Calculated properties

saddle-point configuration for an inward N hop at the (Al,Ru)-terminated RuAl(110) surface, 1.3 N atoms/nm², between its most stable site on the surface and that up to 2.15 Å deep by rev-vdW-DF2 -> largest displacement of a host atom 0.84 Å, strain energy of the host lattice 1.54 eV
layered hexagonal (held flat) GaN with Zn on 8.33% of the cation sites and Zr on 8.33% of the cation sites, clamped to the wurtzite phase's (0001) plane at +2% biaxial strain, one quasi-random Ga40Zn4Zr4N48 cell by r2SCAN+rVV10 (remark: not checked against measurements) -> lattice constant a 3.288 Å, lattice constant c 4.851 Å
polar orthorhombic (Pca21) Hf0.5Zr0.5O2 with Y on 6.25% of the cation sites and Ta on 6.25% of the cation sites, (001) film at 0% biaxial strain, one quasi-random Hf14Zr14Y2Ta2O64 cell, uniform polarization reversal with the polar and spacer layers swapping roles by GGA-PBEsol (remark: not checked against measurements) -> switching barrier 51.1 meV per formula unit, energy of the reversed state relative to the start, with the dopants left in place -2.4 meV per formula unit, spontaneous polarization (half the charge switched along c) 53.7 μC/cm²
orthorhombic TiSi$_{2}$ in Fddd, Ir in an interstitial position by RPBE on r2SCAN geometries (remark: not checked against measurements) -> solution energy (against bulk Ir) 1.56 eV
monoclinic HfO$_{2}$ in P2$_{1}$/c, N-Sc pair (N$_\text{O}$–Sc$_\text{Hf}$), charge -1, spin 1/2, on the O site with 4 Hf at a mean 2.20 Å, about C1 symmetry by PBEsol on HSE06 geometries (remark: this charge is never the stable one) -> net spin on all the Hf atoms 0.00 electrons, net spin on all the N atoms 0.70 electrons, net spin on all the O atoms 0.27 electrons, net spin on all the Sc atoms 0.03 electrons
theta-Al2O3 in C2/m, Ga on Al's site next to Mg on Al's site, charge +1, spin 1, on the Al site with 4 O at a mean 1.77 Å and the Al site with 6 O at a mean 1.93 Å, about C1 symmetry, nucleus: O with 3 Al at 1.77 to 1.87 Å, 5.03 Å from the atom with the most spin by HSE -> principal ¹⁷O hyperfine value (smallest in size) 0.00 MHz, principal ¹⁷O hyperfine value (middle in size) 0.02 MHz, principal ¹⁷O hyperfine value (largest in size) -16.1 MHz, core-polarization part of the isotropic ¹⁷O hyperfine coupling 4.32 MHz
GeSe$_{2}$ in non-crystalline form, reaction Ge-Se + HCl → Ge-Cl + H-Se of one molecule with one Ge-Se bond, at one 2.38 Å bond picked as typical, with the attacked Ge bonded to 4 Se, and the leaving Se to 2 Ge at an angle of 80° to the bond by rev-vdW-DF2 on r2SCAN+rVV10 geometries (remark: not checked against measurements; a learned potential made the glass) -> energy of the molecule beside the bond before it reacts (relative to the free gas and the empty glass) -0.44 eV
GaN(10-10) with OH singly capping each uppermost Ga and H singly capping each uppermost N, 6.1 OH per nm² of which are substituted by F, reaction OH(surface) + 1/2 F2(g) → F(surface) + 1/2 O2(g) + 1/2 H2(g), 0.99 nm² cell by RPBE//r2SCAN+rVV10 (remark: not checked against measurements) -> mean reaction energy (from zero up to this coverage) -0.66 eV
aqueous cleavage of the Si-Si bond of SiH(OSiH3)(SiH3)-SiH3 (a cluster model of silicon's native oxide) by water (helped by H3PO4), 3 further explicit waters, etchant at 1 mol/L, associative path by r2SCAN-D4/SMD//B3LYP-D4 (remark: this method missed its lab check; the change with temperature is unreliable) -> log10 of the Eyring rate per bond in s⁻¹ (80 °C, 1 mol/L of etchant) -6.7, log10 of the Eyring rate per bond in s⁻¹ (160 °C, 1 mol/L of etchant) -5.1
Si, Zn-Ni pair (Zn$_\text{Si}$–Ni$_\text{i}$), charge 0, spin 1, about C3v symmetry, nucleus: Si with 4 Si at 2.36 Å, 5.99 Å from the atom with the most spin, mean of 6 alike by PBEsol on HSE06 geometries (remark: the ground state is unsure) -> net spin on the atom (in its Voronoi cell) 0.025 electrons
a-Ga-Zn-O (cation ratio Ga:Zn = 1:2), Ga atom (with a share of the trapped electrons; neighbours O at 1.88, 1.94, 1.96 and 2.11 Å; nearest metal Ga at 2.56 Å; 1.87 Å from the defect) at an O vacancy holding one H (charge -1; as H on metal; the missing O was bonded to 3 Ga; nearest metals Ga at 1.5 Å, Ga at 1.9 Å, Ga at 2.0 Å, Zn at 2.5 Å and Zn at 3.4 Å) by HSE06 on r2SCAN geometries (remark: such values missed their lab check; a learned potential made the glass; it may ionize in a larger cell; metals trap two of the electrons, and in HSE06 such forms are almost never as stable as charge +1) -> quadrupole coupling C_Q of ⁷¹Ga -14.7 MHz, field-gradient asymmetry η 0.84
a-In-Y-O (In:Y = 5:1) containing an H_i defect, charge -1, with H bonded to In at 1.72 Å, Y at 2.19 Å, and 2.52 Å from the nearest O by r²SCAN (remark: a learned potential made the glass; this method's wavenumbers just missed their lab check) -> highest harmonic wavenumber of H 1934 cm-1, Bader charge of H -0.45 e
gas-phase dissociative electron attachment e⁻ + Sc(OH)(OEt)2 → Sc(OEt)2 + OH⁻ by r2SCAN-D4//ωB97X-D3(BJ) (remark: not checked against measurements) -> thermochemical threshold energy at 0 K 3.65 eV
orthorhombic Si$_{2}$CN$_{4}$ in Aea2, Sr substituting for C by HSE (remark: this charge state isn't settled) -> distance from the Sr atom to its nearest neighbour, C (charge +4) 2.62 Å, displacement of the Sr atom from the lattice site (charge +4) 3.09 Å, distance from the Sr atom to its nearest neighbour, C (charge +3) 2.62 Å, displacement of the Sr atom from the lattice site (charge +3) 2.56 Å, distance from the Sr atom to its nearest neighbour, N (charge +2) 2.58 Å, displacement of the Sr atom from the lattice site (charge +2) 2.36 Å
single Mg adatom at a close-packed step of Nb(110) by r2SCAN+rVV10 (remark: this method missed its lab check on barriers; the program warned about an electronic state; the slab's magnetism may be an artefact) -> hopping barrier on the upper terrace 0.084 eV, barrier for descending the step by a hop, from its upper edge 0.555 eV, Ehrlich-Schwoebel barrier by a hop (descent saddle less terrace saddle) 0.583 eV, barrier for descending the step by exchange, from its upper edge 1.034 eV, Ehrlich-Schwoebel barrier by exchange (descent saddle less terrace saddle) 1.061 eV
GeSe in non-crystalline form, reaction Ge-Se + HCl → Ge-Cl + H-Se of one molecule with one Ge-Se bond, at one 2.4 Å bond picked as typical, with the attacked Ge bonded to 4 Se, and the leaving Se to 2 Ge at an angle of 98° to the bond by r2SCAN+rVV10 (remark: barely checked against measurements; a learned potential made the glass; probably about 0.2 eV too low, to judge by coupled cluster on molecules; the highest of 2 saddles; a higher saddle may lie on the way) -> transition-state energy (relative to the free gas and the empty glass) 0.90 eV, activation barrier (from the molecule's lowest state beside the bond) 0.78 eV
O-covered Ir(111) (0.25 ML, fcc sites, 2×2), Ti atom (bonded to 4 O, and to O of the surface) of intact adsorbed Ti(OMe)4, coverage 0.98 per nm² by RPBE ΔSCF on r2SCAN+rVV10 geometries (remark: not checked against measurements; a bond of the surface opens; less sure for a transition metal in a compound) -> core-level Ti 2p3/2 binding-energy shift (relative to Ti bonded to 4 O in gaseous Ti(OMe)4, after adding the adsorbate-free surface's work function) -1.18 eV
the aqueous cleavage of the Si-Si bond of SiH3-SiH3 (a cluster model of silicon) by water, 2 further explicit waters, in pure water, direct path with no adduct by LC-ωPBE-D3(BJ)/SMD//B3LYP-D4 (remark: this method missed its lab check) -> Gibbs energy barrier at 25 °C (largest rise from the reactants or any minimum reached first) 160.6 kJ/mol, log10 of the Eyring rate per bond in s⁻¹ (25 °C, in pure water) -15.3
Rh(111) with no preadsorbed species, band of the bend of CH bonded to two C and Ru (mixed with the C-C stretch of CH bonded to two C and Ru; the 3rd highest in wavenumber of 6 such; 2 modes per cell) at the reacting site after the step RuCp2 → Ru(C5H5)* + C5H5*, 1.0 nm² cell by rev-vdW-DF2 (remark: such values missed their lab check in r2SCAN+rVV10; the product may have lower forms) -> harmonic wavenumber (intensity-weighted mean) 1039 cm-1
the aqueous cleavage of the B-N bond of B(NH2)2-NHB(NH2)2 (a cluster model of boron nitride) by H3PO4, 3 further explicit waters, etchant at 1 mol/L, associative path by PBE0-D3(BJ)/SMD//B3LYP-D4 (remark: this method missed its lab check) -> Gibbs energy of the third intermediate relative to the separated reactants (adduct, 25 °C) -42.5 kJ/mol, Gibbs energy of the fourth transition state relative to the separated reactants (B-N breaks, 25 °C) -9.4 kJ/mol, Gibbs energy of the product complex relative to the separated reactants (25 °C) -105.1 kJ/mol
RuO4 adsorbed on Ge(100)-(2×1), with one OH and one H on each dimer, and every OH on the same side of the row, coverage 0.78 per nm², reacted: RuO4H (with H from the surface, on Ge) by rev-vdW-DF2//r2SCAN+rVV10 (remark: not checked against measurements; other products may be lower) -> reactive adsorption energy from the gas (negative if exothermic) -2.99 eV
α-cristobalite SiO2(101) with 4.9 single silanols per nm², loss peak (mostly the O-H stretch of weakly hydrogen-bonded OH bonded to Si; the lower in wavenumber of 2 such) in the infrared difference spectrum (after less before, reacting groups only, field normal to the surface, 20 cm-1 line width) of the step Mo(CO)6 → Mo(CO)5* + CO, 1.6 nm² cell by r2SCAN+rVV10 (remark: not checked against measurements; the product may have lower forms) -> infrared intensity lost (per cell, as that of one line of the same height) 25 km/mol
elementary step HfF$_{4}$* + H* → HfF$_{3}$* + HF* on HfSi(210) with Si termination (b < c < a setting) by harmonic transition-state theory on optB88-vdW//rev-vdW-DF2 (remark: the same calculation in rev-vdW-DF2 missed its lab check on barriers) -> log10 of the forward rate constant in s⁻¹ (200 °C, per site at unit coverages) -10.0, log10 of the forward rate constant in s⁻¹ (300 °C, per site at unit coverages) -5.7, log10 of the forward rate constant in s⁻¹ (400 °C, per site at unit coverages) -2.6, log10 of the backward rate constant in s⁻¹ (300 °C, per site at unit coverages) 10.0
Si–C bond breaking by F⁻ in aqueous solution for SiF$_{3}$–CF$_{3}$, a cluster model of an unexposed or plasma-treated low-k dielectric film, 3 further explicit waters, etchant at 1 mol/L, associative path by ωB97M-V/C-PCM//B3LYP-D4 (remark: this method missed its lab check; no saddle was found, so a constrained structure stands in for it) -> Gibbs energy of the first transition state relative to the separated reactants (Si-F forms, 25 °C) 37.6 kJ/mol
cleavage of CH$_{3}$CH$_{2}$C* into CH$_{3}$CHC* + H* on a D0₂₃ ZrAl$_{3}$(110) slab terminated by Al by rev-vdW-DF2 (remark: not checked against measurements) -> reaction energy (each species adsorbed separately) 0.04 eV
ZnO, In-vacancy pair (In$_\text{Zn}$–v$_\text{O}$), net spin 0 μB at charge +3 and 1 μB at charge +2, in a metastable form at charge +3 by DD-r2SCAN (remark: one charge is never the lowest (negative U); the pair isn't bound at some charges; one vibration describes it poorly; such values missed their lab check) -> Huang Rhys factor (charge +3, from the geometry of charge +2) 91, effective phonon energy (charge +3, along the +3/+2 configuration coordinate) 10 meV, Huang Rhys factor (charge +2, from the geometry of charge +3) 84, effective phonon energy (charge +2, along the +3/+2 configuration coordinate) 16 meV, emission width at 0 K (electron capture at charge +3) 0.36 eV
ordered Hf$_{0.5}$Zr$_{0.5}$O$_{2}$ in Pc, C-Si pair (C$_\text{O}$–Si$_\text{Hf}$), polar orthorhombic phase, Hf and Zr in alternate (001) planes, charge +1, spin 1/2, on the O site with 2 Hf and 1 Zr at a mean 2.11 Å, about C1 symmetry, nucleus: O with 2 Zr at 2.02 to 2.16 Å and 1 Hf at 2.08 Å, 2.78 Å from the atom with the most spin by PBEsol on HSE06 geometries -> isotropic ¹⁷O hyperfine coupling a -8.18 MHz, axial ¹⁷O hyperfine coupling b (A∥ = a + 2b) -4.09 MHz, quadrupole coupling eQVzz/h of ¹⁷O 1.28 MHz, net spin on the atom (in its Voronoi cell) 0.028 electrons
gaseous In(EtCp)Me2, name: (ethylcyclopentadienyl)dimethylindium by G0W0@ωB97X-D3(BJ)//ωB97X-D3(BJ) (remark: not checked against measurements) -> binding energy of occupied level 20 (counted from the highest, with levels of like energy grouped) 26.3 eV
clean InN (10-10), reaction Ga(C2H5)3(g) → Ga(C2H5)2* + C2H5* (dissociative adsorption; Ga(C2H5)2 goes to the N atom and C2H5 to the In atom) at two top atoms that face each other across a trough (bare In and bare N), 1.61 nm² cell by RPBE//r2SCAN+rVV10 (remark: r2SCAN+rVV10 missed its lab check on barriers) -> activation barrier (from the adsorbed state) 0.05 eV, transition-state energy (relative to the separated reactants) -0.33 eV, reverse barrier 0.43 eV
bare Pt(111), F atom (bonded to Pt of the surface; one of 2 alike) of reacted NF3 (split into FN (on Pt) and 2 × F (on Pt)), coverage 0.94 per nm² by r2SCAN on r2SCAN+rVV10 geometries (remark: other products may be lower) -> Bader charge of F (ground state) -0.55 e, Bader charge of F (with the core hole, counting its charge) 0.01 e, adsorbate's gain of Bader electrons with the core hole (which overstates the charge transfer) 0.54
additional He atom in a-Ta$_{2}$N, in one cell, at the most stable site, with nearby atoms Ta 2.20, N 2.23, N 2.40, N 2.49, Ta 2.78 Å away, without zero-point energy by RPBE on rescaled r2SCAN geometries (remark: not checked against measurements; a learned potential made the glass) -> solution energy at the most stable site (per atom, from He gas) 1.32 eV
BN in F-43m, Si on B's site next to a vacancy of B, charge +1, spin 3/2, about Cs symmetry, nucleus: Si with 4 N at 1.65 to 1.71 Å, part of the defect, 4.03 Å from the atom with the most spin by HSE -> net spin on the atom (in its Voronoi cell) 0.002 electrons, net s spin on the atom (in its PAW sphere) -0.001 electrons, net p spin on the atom (in its PAW sphere) -0.002 electrons, net d spin on the atom (in its PAW sphere) 0.005 electrons